First-principles data

aqueous Si(OH)₃-CH₂SiH₃ + H₃O⁺ acid hydrolysis reaction (Si–C cleavage, cluster model of SiC or SiCO), 2 extra explicit H2O, [etchant] = 1 M, dissociative mechanism
functional: r2SCAN-D4/SMD//B3LYP-D4
remark: this method missed its lab check; probably too high, as the hydronium must stay beside the bond
reactant-complex free energy at 25 °C, referenced to the free reactants: 22.5 kJ/mol
Gibbs energy at 25 °C of the hydrogen-transfer transition state TS1 with respect to the infinitely separated reactants: 135.8 kJ/mol
relative Gibbs free energy of Int1 (bond unbroken, 25 °C, separated reactants = 0): 113.6 kJ/mol
ΔG(INT2) vs. separated reactants (bond broken, site left vacant, 25 °C): 88.5 kJ/mol
Gibbs energy of the third activated complex (Si-O bond forming) minus the summed Gibbs energies of the individual reactants at 25 °C: 105.6 kJ/mol
ΔG of the product complex vs. separated reactants (25 °C): -56.3 kJ/mol

aqueous cleavage of the Zr-O bond of Zr(OH)3-OSi(OH)3 (a cluster model of a silicate of Zr) by acid hydrolysis with H3O⁺, hydrolysis reaction, 3 additional explicit waters, etchant concentration 1 mol/L
functional: ωB97M-V/SMD//B3LYP-D4
remark: this method missed its lab check; includes the metal's uptake of water; the metal may hold too few waters; forms with a further bridge, which can be much lower, were left out
reactant-complex free energy at 25 °C, referenced to the free reactants: -60.3 kJ/mol
ΔG(separated reactants → TS) at 25 °C for Zr–O rupture: 3.4 kJ/mol
ΔG of the product complex vs. separated reactants (25 °C): -36.0 kJ/mol

the aqueous cleavage of the Si-O bond of Si(OSiH3)2(OCH3)-OSiH3 (a cluster model of SiO2) by OH⁻, 3 further explicit waters, etchant at 1 mol/L, associative path
functional: r2SCAN-D4/SMD//B3LYP-D4
remark: this method missed its lab check
reactant-complex free energy at 25 °C, referenced to the free reactants: 34.3 kJ/mol
free energy of the Si–O bond-forming transition state TS1 relative to the isolated reactants at 25 °C: 50.9 kJ/mol
ΔG(separated reactants → intermediate adduct) at 25 °C: 0.8 kJ/mol
free energy of the second transition state (Si–O bond breaking) relative to the isolated reactants at 25 °C: 27.4 kJ/mol
ΔG of the product complex vs. separated reactants (25 °C): -15.6 kJ/mol

aqueous oxidation of the Ge-Ge bond of GeH(GeH3)(SiH3)-GeH3 (a cluster model of SiGe) by HO2⁻, etchant conc. 1 M, single-step oxidation, 3 added explicit H₂O
functional: r2SCAN-D4/SMD//B3LYP-D4
remark: this method missed its lab check
reactant-complex free energy at 25 °C, referenced to the free reactants: 16.6 kJ/mol
Gibbs energy of the transition state relative to the separated reactants (2 Ge-O bonds form, Ge-Ge breaks and O-O breaks, 25 °C): 78.5 kJ/mol
ΔG of the product complex vs. separated reactants (25 °C): -310.3 kJ/mol

the aqueous cleavage of the Si-N bond of SiH3-NHSiH3 (a cluster model of hydrogen-rich nitride or polysilazane) by F⁻, 3 further explicit waters, etchant at 1 mol/L, associative path
functional: PBE0-D3(BJ)/SMD//B3LYP-D4
remark: this method missed its lab check
reactant-complex free energy at 25 °C, referenced to the free reactants: 22.1 kJ/mol
free energy of the Si–F bond-forming transition state TS1 relative to the isolated reactants at 25 °C: 46.2 kJ/mol
free energy of intermediate 1 (adduct) at 25 °C with respect to the separated reactants: 42.9 kJ/mol
TS2 free energy referenced to the free reactants (H-transfer step, T = 25 °C): 58.8 kJ/mol
second-intermediate free energy referenced to the free reactants (adduct, 25 °C): 49.6 kJ/mol
ΔG of the product complex vs. separated reactants (25 °C): 16.8 kJ/mol

hydrolysis of the Ge–Si bond in the SiGe cluster model GeH(SiH₃)(OH)-SiH₃ by H2O in aqueous solution, extra explicit H2O: 3, medium: pure water, mechanism: direct with no adduct
functional: ωB97M-V/SMD//B3LYP-D4
remark: this method missed its lab check
reactant-complex free energy at 25 °C, referenced to the free reactants: 13.8 kJ/mol
ΔG(separated reactants → TS, 25 °C) for concerted Ge–O formation, Ge–Si cleavage and H transfer: 166.6 kJ/mol
ΔG of the product complex vs. separated reactants (25 °C): -5.3 kJ/mol

aqueous reaction of HF with Si(NH₂)₃–NHSiF₃ (a molecular model of silicon nitride) to cleave the Si–N linkage, plus 3 explicit H2O, etchant conc. 1 M, proceeding associatively
functional: ωB97M-V/SMD//B3LYP-D4
remark: this method missed its lab check
reactant-complex free energy at 25 °C, referenced to the free reactants: 8.7 kJ/mol
free energy of the Si–F bond-forming transition state TS1 relative to the isolated reactants at 25 °C: 17.5 kJ/mol
free energy of intermediate 1 (adduct) at 25 °C with respect to the separated reactants: -55.2 kJ/mol
second-intermediate free energy referenced to the free reactants (adduct, 25 °C): -13.1 kJ/mol
third transition-state free energy at 25 °C for silicon–oxygen bond formation with hydrogen transfer, referenced to infinitely separated reactants: 31.7 kJ/mol
Gibbs free energy of the third intermediate (adduct) relative to the separated reactants at 25 °C: -62.5 kJ/mol

H₃O⁺-assisted aqueous reaction of HF with the low-k SiOCH model cluster Si(CH₃)₃-OSiH₃ that breaks the Si–O bond, direct mechanism with no adduct intermediate, 3 additional explicit waters, preformed etchant complex at 1 mol/L
functional: LC-ωPBE-D3(BJ)/SMD//B3LYP-D4
remark: this method missed its lab check
reactant-complex free energy at 25 °C, referenced to the free reactants: 23.2 kJ/mol
Gibbs free energy of the transition state (Si–F formation, Si–O cleavage, 3 H transfers) relative to the separated reactants at 25 °C: 83.8 kJ/mol
ΔG of the product complex vs. separated reactants (25 °C): 14.2 kJ/mol

Ge-Si hydrolysis aided by F⁻ (aqueous, SiGe modeled as the cluster Ge(SiH₃)(OH)₂-SiH₃), plus 3 explicit H2O, etchant conc. 1 M, proceeding associatively
functional: LC-ωPBE-D3(BJ)/SMD//B3LYP-D4
remark: this method missed its lab check
reactant-complex free energy at 25 °C, referenced to the free reactants: 20.4 kJ/mol
ΔG(separated reactants → TS1) for Ge-O formation with 3 H transfers at 25 °C: 88.1 kJ/mol
free energy of intermediate 1 (adduct) at 25 °C with respect to the separated reactants: 83.4 kJ/mol
free energy of the second transition state (Ge–Si bond breaking) relative to the isolated reactants at 25 °C: 148.7 kJ/mol
relative Gibbs energy ΔG of INT2 (bond cleaved, incoming group bound to the central atom, 25 °C, separated reactants as zero): 143.8 kJ/mol
ΔG of the product complex vs. separated reactants (25 °C): -1.3 kJ/mol

aqueous cleavage of the Si-N bond of Si(OSi(OH)3)(OH)2-NHSiH3 (a cluster model of nitride with silica on it) by acid hydrolysis with H3O⁺, plus 3 explicit H2O, etchant conc. 1 M, proceeding associatively
functional: LC-ωPBE-D3(BJ)/SMD//B3LYP-D4
remark: this method missed its lab check
reactant-complex free energy at 25 °C, referenced to the free reactants: 24.2 kJ/mol
free energy of the Si–O bond-forming transition state TS1 relative to the isolated reactants at 25 °C: 39.7 kJ/mol
free energy of intermediate 1 (adduct) at 25 °C with respect to the separated reactants: 19.6 kJ/mol
second-intermediate free energy referenced to the free reactants (adduct, 25 °C): 34.6 kJ/mol
TS3 free energy vs. free reactants (Si-N bond rupture, 25 °C): 45.9 kJ/mol
ΔG of the product complex vs. separated reactants (25 °C): -32.5 kJ/mol

the aqueous cleavage of the Hf-O bond of HfF3-OSi(OH)3 (a cluster model of a silicate of Hf) by H2O2 (keeping its O-O bond), 3 further explicit waters, etchant at 1 mol/L, a path on which the metal first binds the new group
functional: PBE0-D3(BJ)/SMD//B3LYP-D4
remark: this method missed its lab check; includes the metal's uptake of water; the metal may hold too few waters; forms with a further bridge, which can be much lower, were left out
reactant-complex free energy at 25 °C, referenced to the free reactants: -68.8 kJ/mol
free energy of the Hf–O bond-forming transition state TS1 relative to the isolated reactants at 25 °C: -36.1 kJ/mol
ΔG(INT1) at 25 °C relative to separated reactants (scissile bond intact, incoming non-water ligand coordinated to the metal): -58.5 kJ/mol
relative Gibbs energy of TS2 (2 H transfers, 25 °C, separated reactants = 0): -22.1 kJ/mol
ΔG(separated reactants → Int2) at 25 °C, with the bond still intact and a new ligand other than water on the metal: -47.7 kJ/mol
TS3 free energy vs. free reactants (Hf-O bond rupture, 25 °C): -10.8 kJ/mol

the aqueous cleavage of the Sn-O bond of Sn(OH)3-OSn(OH)3 (a cluster model of SnO2) by acid hydrolysis with H3O⁺, 2 further explicit waters, etchant at 1 mol/L, hydrolysis
functional: LC-ωPBE-D3(BJ)/SMD//B3LYP-D4
remark: this method missed its lab check; includes the metal's uptake of water; the metal may hold too few waters; forms with a further bridge, which can be much lower, were left out
reactant-complex free energy at 25 °C, referenced to the free reactants: -78.7 kJ/mol
ΔG(separated reactants → TS) at 25 °C for Sn–O rupture: -23.1 kJ/mol
ΔG of the product complex vs. separated reactants (25 °C): -33.7 kJ/mol

the aqueous cleavage of the Hf-O bond of Hf(OH)3-OZr(OH)3 (a cluster model of doped or mixed HfO2) by H2O2 (keeping its O-O bond), 3 further explicit waters, etchant at 1 mol/L, a path on which the metal first binds the new group
functional: LC-ωPBE-D3(BJ)/SMD//B3LYP-D4
remark: this method missed its lab check; includes the metal's uptake of water; the metal may hold too few waters; forms with a further bridge, which can be much lower, were left out
reactant-complex free energy at 25 °C, referenced to the free reactants: -39.4 kJ/mol
free energy of the Hf–O bond-forming transition state TS1 relative to the isolated reactants at 25 °C: -31.6 kJ/mol
ΔG(INT1) at 25 °C relative to separated reactants (scissile bond intact, incoming non-water ligand coordinated to the metal): -62.7 kJ/mol
TS2 free energy referenced to the free reactants (H-transfer step, T = 25 °C): -64.3 kJ/mol
ΔG(separated reactants → Int2) at 25 °C, with the bond still intact and a new ligand other than water on the metal: -65.1 kJ/mol
Gibbs energy ΔG at 25 °C of the third TS referenced to the separated reactants (Hf–O bond formation accompanied by 2 hydrogen transfers): -52.4 kJ/mol

the aqueous cleavage of the Si-Si bond of SiH(OSiH3)(SiH3)-SiH3 (a cluster model of silicon's native oxide) by F⁻, 3 further explicit waters, etchant at 1 mol/L, associative path
functional: PBE0-D3(BJ)/SMD//B3LYP-D4
remark: this method missed its lab check
reactant-complex free energy at 25 °C, referenced to the free reactants: 26.6 kJ/mol
free energy of intermediate 1 (adduct) at 25 °C with respect to the separated reactants: 34.3 kJ/mol
relative Gibbs energy ΔG of INT2 (bond cleaved, incoming group bound to the central atom, 25 °C, separated reactants as zero): 68.9 kJ/mol
free-energy change for forming the third intermediate (cleaved bond, new group at the reaction centre) from the separated reactants at 25 °C: 74.7 kJ/mol
fourth transition-state free energy with respect to infinitely separated reactants (hydrogen transfer, 25 °C): 74.6 kJ/mol
ΔG of the product complex vs. separated reactants (25 °C): -40.6 kJ/mol

Ge-Si bond breaking by HF₂⁻(aq) in SiGe modeled as a Ge(SiH₃)₃-SiH₃ cluster, adduct-free direct pathway, 1 M etchant, 3 added explicit waters
functional: r2SCAN-D4/SMD//B3LYP-D4
remark: this method missed its lab check
reactant-complex free energy at 25 °C, referenced to the free reactants: 30.5 kJ/mol
Gibbs energy of the transition state relative to the separated reactants (Si-F forms, Ge-F forms, Ge-Si breaks and H transfer, 25 °C): 177.1 kJ/mol
ΔG of the product complex vs. separated reactants (25 °C): 47.3 kJ/mol

HF-induced Si–O bond scission in Si(CH₃)(OH)₂–OH (low-k OSG cluster model) in water, plus 3 explicit H2O, etchant conc. 1 M, proceeding associatively
functional: DLPNO-CCSD(T)/CBS//B3LYP-D4 plus ωB97M-V/SMD solvation
remark: this method missed its lab check
reactant-complex free energy at 25 °C, referenced to the free reactants: 21.9 kJ/mol
ΔG‡(TS1) vs. separated reactants (Si–F formation + H transfer, 25 °C): 81.1 kJ/mol
free energy of intermediate 1 (adduct) at 25 °C with respect to the separated reactants: 73.6 kJ/mol
second-intermediate free energy referenced to the free reactants (adduct, 25 °C): 32.5 kJ/mol
Gibbs free energy of the third intermediate (adduct) relative to the separated reactants at 25 °C: 29.0 kJ/mol
ΔG of the product complex vs. separated reactants (25 °C): -6.2 kJ/mol

aqueous-phase Si–N bond cleavage by H2O in the silicon nitride model cluster Si(NHSiH₃)₂(NH₂)-NHSiH₃, associative route in pure H₂O, 3 explicit waters in addition to the reactants
functional: LC-ωPBE-D3(BJ)/SMD//B3LYP-D4
remark: this method missed its lab check
reactant-complex free energy at 25 °C, referenced to the free reactants: 9.6 kJ/mol
free energy of the Si–O bond-forming transition state TS1 relative to the isolated reactants at 25 °C: 83.1 kJ/mol
free energy of intermediate 1 (adduct) at 25 °C with respect to the separated reactants: 2.0 kJ/mol
relative Gibbs energy of TS2 (2 H transfers, 25 °C, separated reactants = 0): 44.0 kJ/mol
second-intermediate free energy referenced to the free reactants (adduct, 25 °C): 19.4 kJ/mol
ΔG of the product complex vs. separated reactants (25 °C): -27.3 kJ/mol

the aqueous cleavage of the Si-F bond of Si(OSiH3)(OH)2-F (a cluster model of fluorinated SiO2) by water, 3 further explicit waters, in pure water, associative path
functional: r2SCAN-D4/SMD//B3LYP-D4
remark: this method missed its lab check
reactant-complex free energy at 25 °C, referenced to the free reactants: 3.1 kJ/mol
free energy of the Si–O bond-forming transition state TS1 relative to the isolated reactants at 25 °C: 34.1 kJ/mol
free energy of intermediate 1 (adduct) at 25 °C with respect to the separated reactants: 24.9 kJ/mol
TS2 free energy referenced to the free reactants (H-transfer step, T = 25 °C): 36.0 kJ/mol
second-intermediate free energy referenced to the free reactants (adduct, 25 °C): 35.2 kJ/mol
TS3 free energy vs. free reactants (Si-F bond rupture, 25 °C): 62.3 kJ/mol

NH₂O⁻ attack on the germanium model cluster GeH(GeH₃)₂-H in water with cleavage of the Ge–H bond, adduct-free direct pathway, 1 M etchant, 3 added explicit waters
functional: ωB97M-V/SMD//B3LYP-D4
remark: this method missed its lab check
reactant-complex free energy at 25 °C, referenced to the free reactants: 21.7 kJ/mol
Gibbs energy of activation Δ‡G from separated reactants (germanium–oxygen bond formation, germanium–hydrogen bond cleavage and 2 hydrogen transfers, T = 25 °C): 126.0 kJ/mol
ΔG of the product complex vs. separated reactants (25 °C): 25.1 kJ/mol

aqueous cleavage of the Si-Si bond of SiH2(OH)-SiH2CH3 (a cluster model of carbon-doped silicon) by F⁻, plus 3 explicit H2O, etchant conc. 1 M, proceeding associatively
functional: r2SCAN-D4/SMD//B3LYP-D4
remark: this method missed its lab check
reactant-complex free energy at 25 °C, referenced to the free reactants: 15.5 kJ/mol
free energy of intermediate 1 (adduct) at 25 °C with respect to the separated reactants: 36.1 kJ/mol
G_rel of the second TS (Si–Si bond rupture, 25 °C, zero at the isolated reactants): 80.4 kJ/mol
relative Gibbs energy ΔG of INT2 (bond cleaved, incoming group bound to the central atom, 25 °C, separated reactants as zero): 70.3 kJ/mol
TS3 Gibbs energy vs. free reactants (2 H transfers, 25 °C): 66.1 kJ/mol
ΔG of the product complex vs. separated reactants (25 °C): -72.1 kJ/mol

cleavage of the Si–H bond in the SiGe cluster model SiH₂(GeH₃)-H by aqueous F⁻, plus 3 explicit H2O, etchant conc. 1 M, proceeding associatively
functional: PBE0-D3(BJ)/SMD//B3LYP-D4
remark: this method missed its lab check
reactant-complex free energy at 25 °C, referenced to the free reactants: 34.3 kJ/mol
free energy of the Si–F bond-forming transition state TS1 relative to the isolated reactants at 25 °C: 57.4 kJ/mol
ΔG(separated reactants → intermediate adduct) at 25 °C: 48.3 kJ/mol
G(TS2) − G(separated reactants) for the Si–H bond-breaking and H-transfer step at 25 °C: 108.7 kJ/mol
ΔG of the product complex vs. separated reactants (25 °C): -10.9 kJ/mol

the aqueous cleavage of the Si-O bond of Si(CH3)2(OH)-OSiH3 (a cluster model of a low-k organosilicate) by F⁻, 3 further explicit waters, etchant at 1 mol/L, associative path
functional: DLPNO-CCSD(T)/CBS//B3LYP-D4 plus ωB97M-V/SMD solvation
remark: this method missed its lab check
reactant-complex free energy at 25 °C, referenced to the free reactants: 30.6 kJ/mol
free energy of the Si–F bond-forming transition state TS1 relative to the isolated reactants at 25 °C: 72.5 kJ/mol
ΔG(separated reactants → intermediate adduct) at 25 °C: 64.5 kJ/mol
free energy of the second transition state (Si–O bond breaking) relative to the isolated reactants at 25 °C: 81.6 kJ/mol
ΔG of the product complex vs. separated reactants (25 °C): 38.4 kJ/mol

Si–Si scission by HF(aq) at Si(OH)₂-Si in a Si(100) cluster model (edge site, H-terminated Si10 cage), plus 3 explicit H2O, etchant conc. 1 M, proceeding associatively
functional: PBE0-D3(BJ)/SMD//B3LYP-D4
remark: this method missed its lab check
reactant-complex free energy at 25 °C, referenced to the free reactants: 9.0 kJ/mol
ΔG(separated reactants → TS1) for Si-F formation with 2 H transfers at 25 °C: 56.7 kJ/mol
free energy of intermediate 1 (adduct) at 25 °C with respect to the separated reactants: 56.6 kJ/mol
relative Gibbs energy ΔG of INT2 (bond cleaved, incoming group bound to the central atom, 25 °C, separated reactants as zero): 45.1 kJ/mol
TS3 Gibbs energy vs. free reactants (2 H transfers, 25 °C): 44.5 kJ/mol
ΔG of the product complex vs. separated reactants (25 °C): -68.9 kJ/mol

Ge–Si bond scission in aqueous GeH₂(SiH₃)-SiH₃, a molecular model of SiGe, by H2O with the aid of H₃PO₄, adduct-free direct pathway, 1 M etchant, 3 added explicit waters
functional: r2SCAN-D4/SMD//B3LYP-D4
remark: this method missed its lab check
reactant-complex free energy at 25 °C, referenced to the free reactants: 31.9 kJ/mol
ΔG(separated reactants → TS, 25 °C) for concerted Ge–O formation, Ge–Si cleavage and H transfer: 195.4 kJ/mol
ΔG of the product complex vs. separated reactants (25 °C): 36.4 kJ/mol

silicon oxidation by aqueous H₂O₂ in the cluster approximation (Si-Si bond of SiH₂(OH)-SiH₂OH), 3 additional explicit water molecules, 1 M etchant, stepwise oxidation
functional: PBE0-D3(BJ)/SMD//B3LYP-D4
remark: this method missed its lab check
reactant-complex free energy at 25 °C, referenced to the free reactants: 10.1 kJ/mol
free energy of intermediate 1 (adduct) at 25 °C with respect to the separated reactants: 75.5 kJ/mol
second-intermediate free energy referenced to the free reactants (adduct, 25 °C): 33.0 kJ/mol
Gibbs energy of the third transition state relative to the separated reactants (2 Si-O bonds form, Si-Si breaks, O-O breaks and 2 H transfers, 25 °C): 75.4 kJ/mol
ΔG of the product complex vs. separated reactants (25 °C): -542.1 kJ/mol

aqueous etching reaction in which HF acts with ethanoic acid to split the Si–N bond of Si(OH)₃-NHSiH₃ (a model cluster for Si3N4), explicit solvation by 3 extra waters, 1 molar etchant in preassociated form, associative channel
functional: ωB97M-V/SMD//B3LYP-D4
remark: this method missed its lab check
reactant-complex free energy at 25 °C, referenced to the free reactants: 25.1 kJ/mol
free energy of the Si–F bond-forming transition state TS1 relative to the isolated reactants at 25 °C: 36.2 kJ/mol
ΔG(separated reactants → intermediate adduct) at 25 °C: -13.2 kJ/mol
free energy of the second transition state (Si–N bond breaking) relative to the isolated reactants at 25 °C: -4.8 kJ/mol
ΔG of the product complex vs. separated reactants (25 °C): -39.9 kJ/mol

Si–N bond cleavage in SiF₃-N(SiH₃)₂ (silicon nitride cluster model) via acid hydrolysis with aqueous H₃O⁺, plus 3 explicit H2O, etchant conc. 1 M, proceeding associatively
functional: DLPNO-CCSD(T)/CBS//B3LYP-D4 plus ωB97M-V/SMD solvation
remark: this method missed its lab check
reactant-complex free energy at 25 °C, referenced to the free reactants: 42.0 kJ/mol
free energy of the Si–O bond-forming transition state TS1 relative to the isolated reactants at 25 °C: 65.2 kJ/mol
free energy of intermediate 1 (adduct) at 25 °C with respect to the separated reactants: 65.7 kJ/mol
second-intermediate free energy referenced to the free reactants (adduct, 25 °C): 71.5 kJ/mol
free energy of the third activated complex (H transfer) relative to the sum of the individual reactant free energies at 25 °C: 84.6 kJ/mol
Gibbs free energy of the third intermediate (adduct) relative to the separated reactants at 25 °C: 39.6 kJ/mol

aqueous-phase reaction of H2O with Ge(GeH₃)(OH)₂-GeH₃ (Ge cluster model) that breaks the Ge-Ge bond, associative route in pure H₂O, 3 explicit waters in addition to the reactants
functional: ωB97M-V/SMD//B3LYP-D4
remark: this method missed its lab check
reactant-complex free energy at 25 °C, referenced to the free reactants: 8.9 kJ/mol
free energy of intermediate 1 (adduct) at 25 °C with respect to the separated reactants: 106.9 kJ/mol
G_rel of the second TS (Ge–Ge bond rupture, 25 °C, zero at the isolated reactants): 135.7 kJ/mol
relative Gibbs energy ΔG of INT2 (bond cleaved, incoming group bound to the central atom, 25 °C, separated reactants as zero): 129.9 kJ/mol
ΔG of the product complex vs. separated reactants (25 °C): 3.4 kJ/mol

the aqueous cleavage of the Si-Cl bond of SiCl3-Cl by water (helped by HF), 3 further explicit waters, etchant at 1 mol/L, associative path
functional: ωB97M-V/C-PCM//B3LYP-D4
remark: this method missed its lab check
reactant-complex free energy at 25 °C, referenced to the free reactants: 38.5 kJ/mol
ΔG‡(TS1) vs. separated reactants (Si–F formation + H transfer, 25 °C): 63.4 kJ/mol
free energy of intermediate 1 (adduct) at 25 °C with respect to the separated reactants: 10.7 kJ/mol
ΔG‡(TS2) with respect to the separated reactants for Si–O bond formation at 25 °C: 25.2 kJ/mol
second-intermediate free energy referenced to the free reactants (adduct, 25 °C): 7.3 kJ/mol
ΔG‡(TS3) relative to separated reactants (Si–F scission + 2 H transfers, 25 °C): 60.8 kJ/mol

Si–N bond cleavage in Si(NHSiH₃)₃-NH₂ (silicon nitride cluster model) via acid hydrolysis with aqueous H₃O⁺, plus 3 explicit H2O, etchant conc. 1 M, proceeding associatively
functional: LC-ωPBE-D3(BJ)/SMD//B3LYP-D4
remark: this method missed its lab check
reactant-complex free energy at 25 °C, referenced to the free reactants: -15.5 kJ/mol
free energy of the Si–O bond-forming transition state TS1 relative to the isolated reactants at 25 °C: 16.2 kJ/mol
ΔG(separated reactants → intermediate adduct) at 25 °C: -0.3 kJ/mol
ΔG(separated reactants → TS2) for Si–N bond cleavage with transfer of hydrogen at 25 °C: 17.5 kJ/mol
ΔG of the product complex vs. separated reactants (25 °C): -72.8 kJ/mol

the aqueous cleavage of the Ge-Ge bond of GeH(GeH3)F-GeH3 (a cluster model of germanium) by HF2⁻, 3 further explicit waters, etchant at 1 mol/L, associative path
functional: LC-ωPBE-D3(BJ)/SMD//B3LYP-D4
remark: this method missed its lab check
reactant-complex free energy at 25 °C, referenced to the free reactants: 31.0 kJ/mol
free energy of intermediate 1 (adduct) at 25 °C with respect to the separated reactants: 25.6 kJ/mol
relative Gibbs energy ΔG of INT2 (bond cleaved, incoming group bound to the central atom, 25 °C, separated reactants as zero): 143.3 kJ/mol
TS3 Gibbs energy vs. free reactants (2 H transfers, 25 °C): 151.7 kJ/mol
ΔG of the product complex vs. separated reactants (25 °C): 9.7 kJ/mol

HF₂⁻-induced splitting of the Si–N bond of the water-solvated silicon nitride cluster SiF₃-N(SiH₃)₂, plus 3 explicit H2O, etchant conc. 1 M, proceeding associatively
functional: PBE0-D3(BJ)/SMD//B3LYP-D4
remark: this method missed its lab check
reactant-complex free energy at 25 °C, referenced to the free reactants: 35.6 kJ/mol
free energy of intermediate 1 (adduct) at 25 °C with respect to the separated reactants: -15.6 kJ/mol
Gibbs free energy ΔG at 25 °C of the second transition state, in which the Si–F bond forms and hydrogen is transferred, referenced to infinitely separated reactants: 17.0 kJ/mol
second-intermediate free energy referenced to the free reactants (adduct, 25 °C): 1.5 kJ/mol
TS3 Gibbs energy vs. free reactants (2 H transfers, 25 °C): 5.1 kJ/mol
Gibbs free energy of the third intermediate (adduct) relative to the separated reactants at 25 °C: -51.7 kJ/mol